## Na2AuPO4 (space group No. 121)
AM05 results
directional harmonic mean hole mass ⟨1/m_h*⟩⁻¹: 1.608 m_e

## A15 Ta3Au (space group No. 223)
HSE12 results
near-Fermi-level density of states (DOS, window half-width ≈ 0.2 eV): 0.883 states/eV per atom

## Sc2S2Se (space group No. 71)
HSEsol results
calculated minimum direct energy gap: 2.522 eV

## Rb2LaBiS4 (space group No. 10)
PBEsol results
directional harmonic mean hole mass ⟨1/m_h*⟩⁻¹: 0.647 m_e
modulus of rigidity (Hill average): 22.91 GPa
Hill-averaged Young's modulus: 57.98 GPa
Poisson's ratio ν_H in the Hill approximation: 0.265
polycrystalline longitudinal sound velocity: 3.925 km/s